LAK on r²SCAN geometries run on amorphous indium-zinc oxide (1:3 In:Zn), Zn atom (bonded to 4 O; 3.23 Å from the defect) at an O vacancy (charge +2; the missing O was bonded to 3 In and 1 Zn; nearest metals Zn at 1.7 Å, In at 2.6 Å, In at 2.7 Å, In at 2.8 Å and Zn at 3.2 Å) (remark: such values missed their lab check; a learned potential made the glass; includes a lasting rearrangement of the glass) finished: ⁶⁷Zn quadrupolar coupling constant C_Q = -17.6 MHz
HSE06 on r²SCAN geometries run on amorphous In-Ga-Zn oxide (In:Ga:Zn = 1:1:4), Zn atom (bonded to 4 O at 1.90 to 2.10 Å) (the lower in coupling of 2 such), defect-free, quenched sample 2 (remark: such values missed their lab check; a learned potential made the glass; the sign means little, as η is near 1) finished: ⁶⁷Zn quadrupolar coupling constant C_Q = -23.1 MHz
LAK on r²SCAN geometries run on amorphous oxide with a metal composition of In:Ga:Zn = 3:1:2, Zn atom (bonded to 4 O at 1.93 to 2.00 Å), pristine, quenched model 5 (remark: such values missed their lab check; a learned potential made the glass) finished: ⁶⁷Zn quadrupolar coupling constant C_Q = 16.1 MHz
HSE06 on r²SCAN geometries run on amorphous InGaZnO4 of low density (5.53 g/cm³), Zn atom (bonded to 5 O; 3.57 Å from the defect) at an O vacancy holding one H (charge -1; as H on metal; the missing O was bonded to 2 In and 1 Zn; nearest metals In at 2.0 Å, In at 2.1 Å, Zn at 2.7 Å, Zn at 3.5 Å and In at 3.6 Å) (remark: such values missed their lab check; a learned potential made the glass; it may ionize in a larger cell; metals trap two of the electrons, and in HSE06 such forms are almost never as stable as charge +1) finished: ⁶⁷Zn quadrupolar coupling constant C_Q = -18.1 MHz
LAK on r²SCAN geometries run on amorphous oxide with a metal composition of In:Ga:Zn = 5:1:6, Zn atom (bonded to 4 O; 3.93 Å from the defect) at an O vacancy (charge 0; the missing O was bonded to 1 In, 1 Ga and 2 Zn; nearest metals Ga at 1.5 Å, In at 2.0 Å, Zn at 2.1 Å, Zn at 2.8 Å and Zn at 2.9 Å) (remark: such values missed their lab check; a learned potential made the glass) finished: ⁶⁷Zn quadrupolar coupling constant C_Q = 22.9 MHz
LAK on r²SCAN geometries run on amorphous oxide with a metal composition of In:Ga:Zn = 1:3:2, Zn atom (with a share of the trapped electrons; neighbours O at 1.93, 2.00 and 2.07 Å; nearest metal Ga at 2.33 Å; 2.52 Å from the defect) at interstitial H (charge -1; as a hydroxyl; nearest metals Ga at 2.5 Å, Zn at 2.5 Å, Ga at 2.6 Å, In at 3.0 Å and Zn at 3.4 Å) (remark: such values missed their lab check; a learned potential made the glass; metals trap two of the electrons, and in HSE06 such forms are almost never as stable as charge +1) finished: ⁶⁷Zn quadrupolar coupling constant C_Q = -18.6 MHz, quadrupolar asymmetry parameter ηQ = 0.79
HSE06 on r²SCAN geometries run on amorphous oxide with a metal composition of In:Ga:Zn = 1:3:6, Zn atom (bonded to 4 O; 2.96 Å from the defect) at an O vacancy (charge 0; the missing O was bonded to 1 In and 2 Zn; nearest metals Zn at 1.6 Å, Zn at 1.7 Å, In at 1.9 Å, Zn at 3.0 Å and Zn at 3.0 Å) (remark: such values missed their lab check; a learned potential made the glass) finished: ⁶⁷Zn quadrupolar coupling constant C_Q = -19.0 MHz
DFT-r2SCAN run on amorphous oxide with a metal composition of In:Ga:Zn = 2:1:2, Zn atom (bonded to 6 O at 1.95 to 2.46 Å), pristine, quenched model 4 (remark: such values missed their lab check; a learned potential made the glass) finished: ⁶⁷Zn quadrupolar coupling constant C_Q = -26.3 MHz, quadrupolar asymmetry parameter ηQ = 0.87
HSE06 on r²SCAN geometries run on amorphous oxide with a metal composition of In:Ga:Zn = 2:2:1, Zn atom (bonded to 5 O; to 6 O without the defect; 2.67 Å from the defect) at interstitial H (charge -1; as a hydroxyl; nearest metals Zn at 2.3 Å, Zn at 2.4 Å, Ga at 2.7 Å, Zn at 2.7 Å and Ga at 2.7 Å) (remark: such values missed their lab check; a learned potential made the glass; the structure isn't a minimum in HSE06; metals trap two of the electrons, and in HSE06 such forms are almost never as stable as charge +1) finished: ⁶⁷Zn quadrupolar coupling constant C_Q = -29.1 MHz
LAK on r²SCAN geometries run on amorphous gallium-zinc oxide (1:1 Ga:Zn), Zn atom (bonded to 4 O; 1.83 Å from the defect) at an O vacancy (charge 0; the missing O was bonded to 1 Ga and 3 Zn; nearest metals Ga at 1.6 Å, Zn at 1.8 Å, Zn at 2.5 Å, Zn at 2.7 Å and Ga at 3.6 Å) (remark: such values missed their lab check; a learned potential made the glass) finished: ⁶⁷Zn quadrupolar coupling constant C_Q = 20.3 MHz
LAK on r²SCAN geometries run on amorphous indium-zinc oxide (1:1 In:Zn), Zn atom (bonded to 4 O; 3.13 Å from the defect) at an O vacancy holding one H (charge +1; as H on metal; the missing O was bonded to 4 In; nearest metals In at 2.1 Å, In at 2.2 Å, In at 2.8 Å, Zn at 3.2 Å and In at 3.2 Å) (remark: such values missed their lab check; a learned potential made the glass; includes a lasting rearrangement of the glass) finished: ⁶⁷Zn quadrupolar coupling constant C_Q = 20.6 MHz
HSE06 on r²SCAN geometries run on amorphous oxide with a metal composition of In:Ga:Zn = 4:2:3, Zn atom (bonded to 4 O; 3.10 Å from the defect) at an O vacancy holding one H (charge +1; as H on metal; the missing O was bonded to 3 In; nearest metals In at 2.0 Å, In at 2.2 Å, In at 2.2 Å, Ga at 3.0 Å and Zn at 3.1 Å) (remark: such values missed their lab check; a learned potential made the glass) finished: ⁶⁷Zn quadrupolar coupling constant C_Q = 21.8 MHz
HSE06 on r²SCAN geometries run on amorphous oxide with a metal composition of In:Ga:Zn = 1:1:2, Zn atom (neighbours O at 2.00, 2.07, 2.09 and 2.15 Å; H at 1.66 Å; nearest metal Zn at 2.85 Å; 1.66 Å from the defect) at interstitial H (charge -1; as H on metal; nearest metals Zn at 1.7 Å, Zn at 1.7 Å, Ga at 2.5 Å, Zn at 3.0 Å and Ga at 3.2 Å) (remark: such values missed their lab check; a learned potential made the glass; usually not the lowest form at this charge) finished: ⁶⁷Zn quadrupolar coupling constant C_Q = 26.5 MHz, quadrupolar asymmetry parameter ηQ = 0.32
DFT-r2SCAN run on amorphous oxide with a metal composition of In:Ga:Zn = 2:1:3, Zn atom (bonded to 4 O; 3.28 Å from the defect) at interstitial H (charge -1; as a hydroxyl; nearest metals In at 2.5 Å, Zn at 2.7 Å, In at 2.8 Å, In at 2.8 Å and In at 3.1 Å) (remark: such values missed their lab check; a learned potential made the glass; it may ionize in a larger cell; metals trap two of the electrons, and in HSE06 such forms are almost never as stable as charge +1; includes a lasting rearrangement of the glass) finished: ⁶⁷Zn quadrupolar coupling constant C_Q = -21.6 MHz, quadrupolar asymmetry parameter ηQ = 0.75
HSE06 on r²SCAN geometries run on amorphous oxide with a metal composition of In:Ga:Zn = 1:2:1, Zn atom (bonded to 4 O at 1.92 to 2.17 Å), pristine, quenched model 3 (remark: such values missed their lab check; a learned potential made the glass) finished: ⁶⁷Zn quadrupolar coupling constant C_Q = 28.6 MHz
DFT-r2SCAN run on amorphous indium-zinc oxide (1:2 In:Zn), Zn atom (bonded to 4 O and 1 H; to 5 O without the defect; 1.94 Å from the defect) at an O vacancy holding one H (charge +1; as H on metal; the missing O was bonded to 1 In and 2 Zn; nearest metals Zn at 1.9 Å, In at 2.0 Å, Zn at 2.0 Å, In at 3.2 Å and Zn at 3.3 Å) (remark: such values missed their lab check; a learned potential made the glass) finished: ⁶⁷Zn quadrupolar coupling constant C_Q = -10.4 MHz, quadrupolar asymmetry parameter ηQ = 0.79